Calculated properties

formula; case; method; isotropic ¹¹B hyperfine coupling a [MHz]; axial ¹¹B hyperfine coupling b (A∥ = a + 2b) [MHz]; quadrupole coupling eQVzz/h of ¹¹B [MHz]; net spin on the atom (in its Voronoi cell) [electrons]
c-BN; B antisite on the N site, charge -1, spin 1/2, about C3v symmetry, nucleus: B with 4 B at 1.60 to 1.73 Å, part of the defect and with the most spin; DD-PBE0 on HSE06 geometries; 2.34; 32.1; 3.73; 0.346